First-principles data

[DFT-HSE06] La2PtPd5 in Pbam, neutral La-on-Pd antisite (site 3 of 3), 32-atom cell, from the pure elements (remark: doubtful: it includes the strain energy of another functional's geometry): formation energy = 1.50 eV
[DFT (LDA)] MnFeSi in P3m1, neutral Mn-on-Fe antisite (next to 2 Mn and 6 Si), 36-atom cell, from the pure elements (remark: not the ground state; doubtful: it includes the strain energy of another functional's geometry): formation energy = 0.62 eV
[DFT-HSE06] tetragonal In6AgBa in No. 123, point defect Ba_In[0] (next to 2 Ag and 3 In), relative to the pure elements, supercell of 32 atoms (remark: doubtful: it includes the strain energy of another functional's geometry): formation energy = 0.98 eV
[r²SCAN-L] tetragonal InCu in No. 87, point defect He_i[0], In-rich case, periodic cell with 24 atoms (remark: doubtful: it includes the strain energy of another functional's geometry): formation energy = 0.94 eV